{"formula": "Ag4Cu", "sg": "P4/nmm", "case": "(100) surface, 7.1 Å film", "xc": "DFT-PBEsol", "electronic density of states near the Fermi level (within about 0.2 eV) [states/eV per atom]": 0.297}
{"formula": "MgLa2Y", "sg": "#119", "case": "(100) surface plane, 7.4 Å film", "xc": "vdW-DF-cx", "electronic density of states near the Fermi level (within about 0.2 eV) [states/eV per atom]": 1.526}
{"formula": "CaC12", "sg": "#191", "case": "2D sheet, 2 layers", "xc": "HSE12s", "electronic density of states near the Fermi level (within about 0.2 eV) [states/eV per atom]": 0.166}
{"formula": "Ti4Nb4Zn", "sg": "#139", "case": "(100) surface plane, 14.0 Å film", "xc": "DFT-PBEsol", "electronic density of states near the Fermi level (within about 0.2 eV) [states/eV per atom]": 1.262}
{"formula": "Ni2CuAl4", "sg": "#166", "case": "(11-20) surface plane, 10.1 Å film", "xc": "DFT (LDA)", "electronic density of states near the Fermi level (within about 0.2 eV) [states/eV per atom]": 0.364}
{"formula": "CsCl-type LaAg", "case": "(110) surface plane, 15.9 Å film", "xc": "r2SCAN+SOC", "electronic density of states near the Fermi level (within about 0.2 eV) [states/eV per atom]": 0.982}
{"formula": "Ag5Al", "sg": "P-3m1", "xc": "r2SCAN+SOC", "electronic density of states near the Fermi level (within about 0.2 eV) [states/eV per atom]": 0.254}
{"formula": "Sc2W2C3", "sg": "#12", "case": "(001) surface plane, 10.3 Å film", "xc": "WC", "electronic density of states near the Fermi level (within about 0.2 eV) [states/eV per atom]": 0.659}